{"formula": "alpha-aluminum(III) oxide", "case": "complex formed by a C-for-O substitution and a C-for-O substitution (C_{O}–C_{O}), charge -2, atom: Al with 3 O at 1.83 to 1.92 Å and 2 C at 1.86 to 1.93 Å, 1.9 Å from the defect", "xc": "r2SCAN ΔSCF", "remark": "such values missed their lab check, which had only other elements", "Al 2p core-level binding energy shift from the defect-free crystal [eV]": -2.88, "initial-state contribution to the Al 2p core-level shift relative to the perfect crystal [eV]": -2.51, "final-state relaxation contribution to the Al 2p BE shift from the perfect-lattice value [eV]": -0.37}
{"formula": "Al2O3 on GaN(0001)", "case": "Al atom (bonded to 3 O at 1.74 to 1.85 Å and 1 Al at 2.65 Å; 1.6 Å from the defect's centre; 4.6 Å into the amorphous Al2O3 from the interface at the Ga face (0001) of GaN) at an O vacancy (charge 0; 4.8 Å into the amorphous Al2O3 from the interface at the Ga face (0001) of GaN) in a stack", "xc": "r2SCAN ΔSCF on HSE06 geometries", "remark": "atoms' shifts narrowly missed their lab check; one small model of the interface; the glass has partly ordered; the frozen core made Al's shifts 12% off in test molecules", "Al 2p CLS vs. mean BE inside defect-free a-Al2O3 [eV]": -1.03}
{"formula": "β-trisilicon tetranitride", "sg": "P63/m", "case": "complex formed by an Al-for-Si substitution and interstitial H (Al_{Si}–H_{i}), charge 0, atom: Al with 4 N at 1.80 to 1.92 Å, part of the defect", "xc": "r2SCAN ΔSCF", "remark": "such values missed their lab check, which had only other elements", "Al 2p core-level binding energy shift relative to substitutional Al on the Si site in charge state -1 [eV]": 0.93, "Al 2p initial-state CLS vs. Al_Si (q = -1) [eV]": 0.93, "Al 2p XPS shift due to final-state effects (referenced to aluminum substituting for silicon in the -1 charge state) [eV]": 0.00}
{"formula": "amorphous Al2O3 sandwiched between TiN(001) electrodes with 5.2 additional O atoms/nm²", "case": "Al atom (bonded to 5 O at 1.78 to 2.09 Å; 2.1 Å from the defect's centre; 3.8 Å into the amorphous Al2O3 from the electrode's outer plane) at interstitial H (2.5 Å into the amorphous Al2O3 from the electrode's outer plane) in a stack", "xc": "PBEsol ΔSCF on r2SCAN geometries", "remark": "atoms' shifts narrowly missed their lab check; one small model of the interface; the stack has a lower, rebuilt form; the shift's zero is unsure by a few tenths of an eV; the frozen core made Al's shifts 12% off in test molecules", "ΔBE(Al 2p) vs. the defect-free a-Al2O3 average at 3–5.5 Å from the metal [eV]": 0.24, "Al 2p ΔBE, initial-state part (ref. mean line 3–5.5 Å from the metal in defect-free a-Al2O3) [eV]": 0.28, "final-state relaxation contribution to the Al 2p BE shift relative to the average for atoms 3 to 5.5 Å from the metal in pristine amorphous Al2O3 [eV]": -0.04}
{"formula": "amorphous Al2O3 on amorphous InGaZnO4", "case": "Al atom (bonded to 3 O at 1.72 to 1.74 Å and 1 N at 2.00 Å; bonded to the added N; 3.8 Å into the amorphous Al2O3 from the interface) at an O vacancy with added N (charge +3; spin moment 2 μB; 2.2 Å into the amorphous Al2O3 from the interface) in a stack", "xc": "HSE06 ΔSCF", "remark": "atoms' shifts narrowly missed their lab check; one small model of the interface; the mean of any spin-split line; includes a wider rearrangement of the stack; atoms move off their sites; the frozen core made Al's shifts 12% off in test molecules", "Al 2p CLS vs. mean BE inside defect-free a-Al2O3 [eV]": 0.93}
{"formula": "non-crystalline ZrO2 layer over a non-crystalline Al2O3 underlayer", "case": "Al atom (bonded to 3 O at 1.82 to 1.98 Å and 1 Al at 2.77 Å; 1.4 Å from the defect's centre; 2.9 Å into the amorphous Al2O3 from the interface) at an O vacancy (charge 0; 3.1 Å into the amorphous Al2O3 from the interface) in a stack", "xc": "HSE06 ΔSCF", "remark": "atoms' shifts narrowly missed their lab check; one small model of the interface; includes a wider rearrangement of the stack; the frozen core made Al's shifts 12% off in test molecules", "Al 2p core-level shift relative to the same atom in the defect-free structure [eV]": -0.85}
{"formula": "non-crystalline HfO2 layer over a non-crystalline Al2O3 underlayer", "case": "Al atom (bonded to 4 O at 1.77 to 1.86 Å; 0.9 Å into the amorphous Al2O3 from the interface) in a stack", "xc": "r2SCAN ΔSCF on HSE06 geometries", "remark": "atoms' shifts narrowly missed their lab check; one small model of the interface; the frozen core made Al's shifts 12% off in test molecules", "Al 2p CLS vs. mean BE inside a-Al2O3 [eV]": 0.13}
{"formula": "non-crystalline Al2O3 layer over a non-crystalline InGaZn4O7 underlayer", "case": "Al atom (bonded to 5 O at 1.80 to 2.10 Å; 4.1 Å from the defect's centre; 3.1 Å into the amorphous Al2O3 from the interface) at an O vacancy with added 2 H (charge +4; 0.3 Å into the amorphous InGaZn4O7 from the interface) in a stack", "xc": "PBEsol ΔSCF on HSE06 geometries", "remark": "atoms' shifts narrowly missed their lab check; one small model of the interface; includes a wider rearrangement of the stack; atoms move off their sites; the passivant doesn't stay bonded at the defect; the frozen core made Al's shifts 12% off in test molecules", "Al 2p core-level shift relative to the same atom in the defect-free structure [eV]": 1.67, "initial-state Al 2p binding energy shift relative to the same atom in the defect-free structure [eV]": 1.67, "final-state component of the Al 2p CLS vs. the same atom in the defect-free cell [eV]": 0.00}
{"formula": "beta-gallium sesquioxide", "sg": "C2/m", "case": "complex formed by an Al-for-Ga substitution and interstitial H (Al_{Ga}–H_{i}), charge +1, on the Ga site with 6 O at 1.94 to 2.08 Å, atom: Al with 6 O at 1.87 to 1.98 Å, part of the defect", "xc": "HSE06 ΔSCF on r2SCAN geometries", "remark": "such values missed their lab check, which had only other elements", "Al 2p core-level binding energy shift relative to substitutional Al on the Ga site in charge state 0 [eV]": 0.36}
{"formula": "amorphous Al2O3 on amorphous Si3N4", "case": "Al atom (bonded to 5 O at 1.77 to 1.93 Å; 1.4 Å into the amorphous Al2O3 from the interface) in a stack", "xc": "r2SCAN ΔSCF on HSE06 geometries", "remark": "atoms' shifts narrowly missed their lab check; one small model of the interface; the frozen core made Al's shifts 12% off in test molecules", "Al 2p CLS vs. mean BE inside a-Al2O3 [eV]": -0.67}
{"formula": "aluminium nitride", "case": "Ge-for-Al substitution (Ge_{Al}), charge +1, atom: Al with 4 N at 1.87 to 1.92 Å, 3.1 Å from the defect", "xc": "HSE06 ΔSCF on r2SCAN geometries", "remark": "such values missed their lab check, which had only other elements", "Al 2p core-level binding energy shift from the defect-free crystal [eV]": 0.57}
{"formula": "amorphous Al2O3 on amorphous SiO2", "case": "Al atom (bonded to 4 O at 1.70 to 1.85 Å; 2.9 Å from the defect's centre; 3.1 Å into the amorphous Al2O3 from the interface) at an O vacancy with added H (charge +3; 1.9 Å into the amorphous Al2O3 from the interface) in a stack", "xc": "PBEsol ΔSCF on HSE06 geometries", "remark": "atoms' shifts narrowly missed their lab check; one small model of the interface; includes a wider rearrangement of the stack; atoms move off their sites; the passivant doesn't stay bonded at the defect; the frozen core made Al's shifts 12% off in test molecules", "Al 2p CLS vs. mean BE inside defect-free a-Al2O3 [eV]": 0.88, "Al 2p core-level shift in the initial-state approximation, relative to the average for atoms inside the amorphous Al2O3 in the absence of the defect [eV]": 0.81, "Al 2p CLS, screening part (ref. mean line inside defect-free a-Al2O3) [eV]": 0.07}
{"formula": "wurtzite GaN", "sg": "P63mc", "case": "Al on Ga's site next to interstitial F, charge -1, atom: Al with 1 F at 1.81 Å and 4 N at 1.95 to 1.97 Å, part of the defect", "xc": "PBEsol ΔSCF on r2SCAN geometries", "remark": "such values missed their lab check, which had only other elements", "Al 2p core-level binding energy shift relative to substitutional Al on the Ga site in charge state 0 [eV]": -0.29}
{"formula": "Al2O3 on Al0.25Ga0.75N(0001)", "case": "Al atom (bonded to 4 O at 1.73 to 1.80 Å; 4.6 Å into the amorphous Al2O3 from the interface at the Ga face (0001) of Al0.25Ga0.75N) in a stack", "xc": "PBEsol ΔSCF on HSE06 geometries", "remark": "atoms' shifts narrowly missed their lab check; one small model of the interface; the glass has partly ordered; the frozen core made Al's shifts 12% off in test molecules; includes this model's interface dipole", "Al 2p XPS peak shift toward higher binding energy from the average position inside the Al0.25Ga0.75N [eV]": 1.16, "initial-state component of the aluminum 2p chemical shift from the mean peak position inside the Al0.25Ga0.75N [eV]": 0.38, "final-state contribution to the Al 2p core-level shift relative to the mean line inside the Al0.25Ga0.75N [eV]": 0.78}
{"formula": "Ti3AlC(001)/m-HfO2(001)/Ti3AlC(001) MIM structure", "case": "Al atom (bonded to 1 O at 1.87 Å and 8 Ti at 2.76 to 3.04 Å; in the electrode's outer plane) in a stack", "xc": "PBEsol ΔSCF on r2SCAN geometries", "remark": "atoms' shifts narrowly missed their lab check; one small model of the interface; the stack's own moments are left out; the frozen core made Al's shifts 12% off in test molecules", "Al 2p core-level shift relative to the mean binding energy inside the electrode [eV]": 0.45, "initial-state shift ΔEB of the Al 2p level relative to its mean in the interior of the electrode [eV]": 0.40, "final-state component of the Al 2p CLS (vs. mean line in the electrode interior) [eV]": 0.05}
{"formula": "amorphous-Al2O3/SnO(001) stack", "case": "Al atom (bonded to 5 O at 1.81 to 2.12 Å; 3.0 Å into the amorphous Al2O3 from the interface) in a stack", "xc": "PBEsol ΔSCF on HSE06+D3(BJ) geometries", "remark": "atoms' shifts narrowly missed their lab check; one small model of the interface; the frozen core made Al's shifts 12% off in test molecules", "Al 2p CLS vs. mean BE inside a-Al2O3 [eV]": -0.05, "ΔEB(Al 2p, initial state) relative to the amorphous Al2O3 interior mean [eV]": 0.10, "final-state term of ΔEB(Al 2p) relative to the mean line inside the a-Al2O3 [eV]": -0.15}
{"formula": "metal-insulator-metal structure with Ru(0001) electrodes and an amorphous Al2O3 dielectric", "case": "Al atom (bonded to 5 O at 1.80 to 1.91 Å; 3.9 Å into the amorphous Al2O3 from the electrode's outer plane) in a stack", "xc": "LAK ΔSCF on r2SCAN geometries", "remark": "atoms' shifts narrowly missed their lab check; one small model of the interface; the stack has a lower, rebuilt form; the shift's zero is unsure by a few tenths of an eV; the frozen core made Al's shifts 12% off in test molecules", "ΔEB(Al 2p) relative to the a-Al2O3 average taken 3–5.5 Å from the metal electrode [eV]": -0.30}
{"formula": "Mo(110)/a-Al2O3/Mo(110) stack with 6.2 extra O atoms per nm²", "case": "Al atom (bonded to 4 O at 1.77 to 1.82 Å; 2.1 Å from the defect's centre; 2.5 Å into the amorphous Al2O3 from the electrode's outer plane) at an O vacancy (3.9 Å into the amorphous Al2O3 from the electrode's outer plane) in a stack", "xc": "LAK ΔSCF on r2SCAN geometries", "remark": "atoms' shifts narrowly missed their lab check; one small model of the interface; the stack has a lower, rebuilt form; includes a wider rearrangement of the stack; the frozen core made Al's shifts 12% off in test molecules", "Al 2p core-level shift relative to the same atom in the defect-free structure [eV]": 0.25}
{"formula": "bixbyite diindium trioxide", "case": "complex formed by an Al-for-In substitution and interstitial H (Al_{In}–H_{i}), charge +1, on the In site with 6 O at 2.18 Å, atom: Al with 6 O at 1.90 to 2.05 Å, part of the defect", "xc": "r2SCAN ΔSCF", "remark": "such values missed their lab check, which had only other elements", "Al 2p core-level binding energy shift relative to substitutional Al on the In site in charge state 0 [eV]": 0.44, "Al 2p initial-state CLS vs. Al_In (q = 0) [eV]": 0.42, "Al 2p XPS shift due to final-state effects (referenced to aluminum substituting for indium in the 0 charge state) [eV]": 0.02}
{"formula": "monoclinic ZrO2", "sg": "P21/c", "case": "Al on Zr's site next to a vacancy of O, charge -1, on the O site with 4 Zr at 2.15 to 2.27 Å, atom: Al with 5 O at 1.85 to 2.01 Å, part of the defect", "xc": "PBEsol ΔSCF on r2SCAN geometries", "remark": "such values missed their lab check, which had only other elements", "Al 2p core-level binding energy shift relative to substitutional Al on the Zr site in charge state -1 [eV]": -0.25}
{"formula": "monoclinic HfO2", "sg": "P21/c", "case": "Al on Hf's site next to Al on Hf's site, charge -2, atom: Al with 5 O at 1.85 to 2.02 Å, part of the defect", "xc": "HSE06 ΔSCF on r2SCAN geometries", "remark": "such values missed their lab check, which had only other elements", "Al 2p core-level binding energy shift relative to substitutional Al on the Hf site in charge state -1 [eV]": -0.25}
{"formula": "SiO2/Al0.25Ga0.75N stack with interfaces on the polar Al0.25Ga0.75N faces", "case": "Al atom (bonded to 1 O at 1.75 Å and 3 N at 1.90 to 1.93 Å; 0.8 Å into the Al0.25Ga0.75N from the interface at the metal face (0001) of Al0.25Ga0.75N) in a stack", "xc": "PBEsol ΔSCF on HSE06 geometries", "remark": "atoms' shifts narrowly missed their lab check; one small model of the interface; the frozen core made Al's shifts 12% off in test molecules", "Al 2p XPS peak shift toward higher binding energy from the average position inside the Al0.25Ga0.75N [eV]": 0.00, "initial-state component of the aluminum 2p chemical shift from the mean peak position inside the Al0.25Ga0.75N [eV]": -0.26, "final-state contribution to the Al 2p core-level shift relative to the mean line inside the Al0.25Ga0.75N [eV]": 0.26}
{"formula": "diamond (carbon)", "case": "complex formed by substitutional Al and substitutional N (Al_{C}–N_{C}), charge 0, atom: Al with 1 N at 1.76 Å and 3 C at 1.76 Å, part of the defect", "xc": "PBEsol ΔSCF on r2SCAN geometries", "remark": "such values missed their lab check, which had only other elements", "Al 2p core-level binding energy shift relative to substitutional Al on the C site in charge state -1 [eV]": 1.77}
{"formula": "rhombohedral LaAlO3", "sg": "R-3c", "case": "Si on Al's site, charge +1, atom: Al with 6 O at 1.89 to 2.00 Å, 3.8 Å from the defect", "xc": "PBEsol ΔSCF on r2SCAN geometries", "remark": "such values missed their lab check, which had only other elements", "Al 2p core-level binding energy shift from the defect-free crystal [eV]": 0.25}